## CH2CH2OH adsorbed on Ir(111) precovered with 2.5 Me-amd per nm², 1.61 nm² cell, Me-amd: N,N'-dimethylacetamidinate
rev-vdW-DF2 results
shortest adsorbate-to-substrate C–Ir bond distance: 2.12 Å
largest C-H bond length inside the adsorbate: 1.11 Å
d(C–C) in the adsorbate: 1.51 Å
intramolecular C–O bond length of the adsorbed species: 1.46 Å
intramolecular O–H bond length of the adsorbed species: 0.99 Å